First-principles data

Within r2SCAN+D4, 1T-TaSe₂ (space group P3̄m1, trigonal) is found to have a formation energy of -0.92 eV atom⁻¹.

Within r2SCAN, cubic La₃Pd₁₂ThS₁₆ (space group Fm3̄, cubic) is found to have a formation energy of -1.13 eV atom⁻¹.

tetragonal Ca₂ZrO₂ (space group P4/nmm, tetragonal) was studied in r2SCAN, where its formation energy equals -2.46 eV atom⁻¹.

Within r2SCAN, Co2Zn (space group P21/m) is found to have a formation energy of 0.04 eV atom⁻¹.